DFT results

PbZnSeTe (Cc) / PET-OMAD-S (machine-learned potential) / volume 28.2 Å³ per atom
La5As4Sb (I4/mmm), +1.5% biaxial strain in the (001) plane, other dimensions held / SG4 / density of states within about 0.2 eV of the Fermi level 0.102 states/eV per atom / energy relative to the unstrained cell 7.017 meV/atom / mean in-plane stress, positive in tension 2.515 GPa
Ta2MoMn (Fm-3m, cubic) / MACE-MPA-0 (machine-learned potential) / energy of formation -0.20 eV per atom
LiCa2AgCl6 (R3), -1% biaxial strain in the (0001) plane / AM05 / volume 24.3 Å³ per atom